Q: What does PET-MAD-S 1.6 (machine-learned potential) give for intermetallic Ti<sub>3</sub>WAl<sub>2</sub> (P4/mmm)?
A: The Voigt–Reuss–Hill shear modulus is 57.55 GPa, the Young's modulus (Voigt–Reuss–Hill average) is 149.5 GPa, the c<sub>11</sub> is 168.2 GPa, the c<sub>12</sub> is 118.6 GPa, the c<sub>13</sub> is 90.78 GPa and the c<sub>33</sub> is 178.5 GPa.

Q: What does PET-OMat-S (machine-learned potential) give for AgCuCdSnS4 (I-4)?
A: The Voigt–Reuss–Hill shear modulus is 19.01 GPa, the Young's modulus (Voigt–Reuss–Hill average) is 51.28 GPa, the c<sub>11</sub> is 68.74 GPa, the c<sub>12</sub> is 46.40 GPa, the c<sub>13</sub> is 50.42 GPa and the c<sub>33</sub> is 77.55 GPa.

Q: What does PET-OMAD-S (machine-learned potential) give for Ga<sub>2</sub>AlP<sub>2</sub>As (P-3m1)?
A: The Voigt–Reuss–Hill shear modulus is 39.66 GPa, the Young's modulus (Voigt–Reuss–Hill average) is 103.6 GPa, the c<sub>11</sub> is 147.4 GPa, the c<sub>12</sub> is 56.03 GPa, the c<sub>13</sub> is 66.55 GPa and the c<sub>33</sub> is 129.1 GPa.

Q: What does PET-OMAD-S (machine-learned potential) give for Cu<sub>2</sub>In<sub>2</sub>TeS<sub>3</sub> (C2)?
A: The Voigt–Reuss–Hill shear modulus is 22.25 GPa, the Young's modulus (Voigt–Reuss–Hill average) is 59.89 GPa, the highest Γ-point phonon frequency of the simulation cell is 298.1 cm-1, the mixing energy relative to CuInS<sub>2</sub> and CuInTe<sub>2</sub> in the I-42d structure is 20.82 meV per atom, the ν<sub>VRH</sub> is 0.346 and the v<sub>L</sub> (polycrystal) is 4.217 km s⁻¹.

Task: estimate the PET-MAD-S 1.6 (machine-learned potential) result for In5AlAs3Bi3 (P3m1).
Answer: Voigt–Reuss–Hill shear modulus 21.37 GPa, Young's modulus (Voigt–Reuss–Hill average) 55.36 GPa, c<sub>11</sub> 76.44 GPa, c<sub>12</sub> 30.76 GPa, c<sub>13</sub> 26.76 GPa and c<sub>33</sub> 83.93 GPa

Task: estimate the SevenNet-l3i5 (machine-learned potential) result for barium magnesium oxide (BaMg<sub>2</sub>O<sub>3</sub>) (P-3m1).
Answer: Voigt–Reuss–Hill shear modulus 44.43 GPa, Young's modulus (Voigt–Reuss–Hill average) 115.3 GPa, c<sub>11</sub> 149.4 GPa, c<sub>12</sub> 82.90 GPa, c<sub>13</sub> 42.19 GPa and c<sub>33</sub> 223.1 GPa

Task: estimate the PET-OMat-S (machine-learned potential) result for MgScCu (I4mm).
Answer: Voigt–Reuss–Hill shear modulus 31.52 GPa, Young's modulus (Voigt–Reuss–Hill average) 80.11 GPa, c<sub>11</sub> 93.43 GPa, c<sub>12</sub> 34.55 GPa, c<sub>13</sub> 47.37 GPa and c<sub>33</sub> 78.58 GPa

Task: estimate the PET-OMAD-S (machine-learned potential) result for KLiHgTe2 (I-4m2).
Answer: Voigt–Reuss–Hill shear modulus 7.05 GPa, Young's modulus (Voigt–Reuss–Hill average) 18.94 GPa, c<sub>11</sub> 45.09 GPa, c<sub>12</sub> 7.58 GPa, c<sub>13</sub> 11.06 GPa and c<sub>33</sub> 33.27 GPa

Q: What does DFT-PBEsol give for AuTe₂Ti₆ (P6̄2m)?
A: The Voigt–Reuss–Hill shear modulus is 51.02 GPa, the Young's modulus (Voigt–Reuss–Hill average) is 135.5 GPa, the c<sub>11</sub> is 212.0 GPa, the c<sub>12</sub> is 112.7 GPa, the c<sub>13</sub> is 92.38 GPa and the c<sub>33</sub> is 174.0 GPa.

Task: estimate the PET-MAD-S 1.6 (machine-learned potential) result for intermetallic NbPtZn (P-6m2).
Answer: Voigt–Reuss–Hill shear modulus 85.76 GPa, Young's modulus (Voigt–Reuss–Hill average) 223.2 GPa, c<sub>11</sub> 352.5 GPa, c<sub>12</sub> 153.8 GPa, c<sub>13</sub> 79.15 GPa and c<sub>33</sub> 358.1 GPa

Task: estimate the SevenNet-0 (machine-learned potential) result for Mg2Ni3As (R-3m).
Answer: Voigt–Reuss–Hill shear modulus 42.77 GPa, Young's modulus (Voigt–Reuss–Hill average) 114.0 GPa, c<sub>11</sub> 161.2 GPa, c<sub>12</sub> 72.35 GPa, c<sub>13</sub> 86.61 GPa and c<sub>33</sub> 228.2 GPa

Q: What does GFN1-xTB (tight binding) give for Cu7Ag (Fm-3m)?
A: The Voigt–Reuss–Hill shear modulus is 23.41 GPa, the Young's modulus (Voigt–Reuss–Hill average) is 64.13 GPa, the c<sub>11</sub> is 102.0 GPa, the c<sub>12</sub> is 72.13 GPa, the c<sub>44</sub> is 31.60 GPa and the ν<sub>VRH</sub> is 0.370.